* PuCs4F7 in C2/m: r²SCAN shifted to the HSE06 gap onset of direct absorption at 1 per μm 3.57 eV, theoretical onset above band gap 0.30 eV, onset of direct absorption at 10 per μm 9.23 eV, direct absorption at 589 nm 0.00 per μm, efficiency of an ideal solar cell 0.5 μm thick by direct absorption 0.4 %